{"formula": "cubic LaScAl4", "sg": "#216", "case": "1 + 1 superlattice", "xc": "DFT (r2SCAN)", "calculated VBM–CBM gap [eV]": 0.00}
{"formula": "tetragonal CoIn2", "sg": "#123", "xc": "SevenNet-0 (machine-learned potential)", "enthalpy of formation [eV per atom]": 0.00}
{"formula": "orthorhombic Hf4ZrTiN2", "sg": "#65", "case": "1 + 1 superlattice", "xc": "PBEsol+DMFT", "calculated VBM–CBM gap [eV]": 0.00}
{"formula": "α-ZrSi", "measured": "formation enthalpy -37 kcal/mol, or -0.802 eV/atom (FeB type, 298 K)", "xc": "PET-MAD-S 1.6 (machine-learned potential)", "enthalpy of formation [eV per atom]": -1.00}